Calculated properties

Calculations on Ca6Sn2NS [Fm-3m] with DFT (r2SCAN) yield a lattice parameter a of 10.18 angstrom.

With DFT (r2SCAN), we obtain for La6Sc3Pd2Ir10Sb9 [C222, orthorhombic] (closely spaced dopants) a lattice parameter a of 6.174 angstrom, a b lattice parameter of 18.98 angstrom, a lattice parameter c of 11.17 angstrom and a shortest Pd···Pd pair distance d_min of 3.087 angstrom.